Simulation summary

When an isolated pair of neutral Be and Mo atoms (lowest electronic state found, relative to the separate atoms) is calculated with scalar-relativistic MP2 (remark: not checked against measurements), the interaction potential at an internuclear distance of 0.8 Å is 83.69 eV, the interaction potential at an internuclear distance of 0.9 Å is 51.53 eV, the interaction potential at an internuclear distance of 1 Å is 31.95 eV, the interaction potential at an internuclear distance of 1.1 Å is 20.30 eV, the interaction potential at an internuclear distance of 1.2 Å is 13.46 eV and the interaction potential at an internuclear distance of 1.3 Å is 9.385 eV.

We ran r2SCAN+rVV10 on scandium-doped wurtzite GaN (8.33% of cation sites) ((0001) growth plane, -3% biaxial strain, disorder represented by a single quasi-random Ga₄₄Sc₄N₄₈ supercell) (remark: not checked against measurements) and found that its static dielectric constant in the c-plane, strain-clamped is 9.23 and its ε∥(0) for E ∥ c at fixed strain is 10.54.